Calculations on ScCa2BiO6 in R3, No. 146 (shear strain of +2.25% between the [0001] and [11-20] directions) with r2SCAN yield a strain-induced change in total energy of 1.536 meV atom⁻¹ and a shear stress τ of 1.654 GPa. Calculations on Hg3SeTe2 in Imm2, No. 44 with MS-B86bl yield an E_form of -0.20 eV per atom. Calculations on Rb2RuO2Cl4 in I4/mmm with PBEsol yield a volume per atom of 25.4 Å³ per atom. With HSE06, we obtain for LaCuSi3 in Fmm2 a computed electronic band gap of 0.00 eV. Calculations on wurtzite Si0.5Ge0.5 (at 2 GPa) with r2SCAN yield a computed electronic band gap of 0.63 eV. Measurements on Si0.5Ge0.5 (alloy, amorphous) find an optical gap of 1.45 eV (film, hydrogenated a-Si,Ge:H, about 50 at.% Ge, glow discharge, Tauc plot). Calculations on CuAl4GaO8 in R3m, No. 160 with r2SCAN yield a computed min. direct gap of 0.877 eV. Calculations on Cu2ScGaSe4 in I-42m with WC yield a computed min. direct gap of 0.822 eV. With PBEsol, we obtain for Pb4CdSTe4 in R3m, No. 160 (shear strain of +3.6% between the [11-20] and [1-100] directions) (remark: without LO-TO splitting) a highest optical phonon frequency at Γ of 190 cm-1. With HISS, we obtain for TiMoReS6 in Cm, No. 8 (at 1.5 GPa) an average DOS within approximately ±0.2 eV of the Fermi level of 0.102 states/eV per atom. Calculations on Zn6SSeTe4 in P3m1, No. 156 with MN15 yield a computed min. direct gap of 2.706 eV. With HSE06, we obtain for HfNbGaC in P-3m1 (remark: without LO-TO splitting) a highest optical phonon frequency at Γ of 635 cm-1. Calculations on SrCaSc4O8 in F-43m, No. 216 with r2SCAN+D3(BJ) yield a CBM effective mass of 0.88 m₀. With HSE06, we obtain for Ta5Ru in Cmmm, No. 65 (uniaxial strain ∥ [100]: +4.5%, transverse dimensions constant) an average DOS within approximately ±0.2 eV of the Fermi level of 0.663 states/eV per atom, a strain-induced change in total energy of 30.13 meV atom⁻¹ and an applied uniaxial stress (σ > 0 for tension) of 12.63 GPa. With TASK, we obtain for CsRbS in P6_3/mmc, No. 194 (remark: doubtful) a hole effective mass (harmonic mean over directions) of 1.241 m₀. Calculations on CsRb2InBr3Cl in Pm, No. 6 (+1.6% biaxial strain parallel to (001)) with r2SCAN yield a longest Cl bond length in the first coordination shell of 3.579 Å and a perpendicular strain ε_⊥ along the (001) normal of -2.159 %. With PBEsol, we obtain for ZnCN2 in I-42d, No. 122 (-1% uniaxial strain parallel to [110]) a computed min. direct gap of 3.881 eV.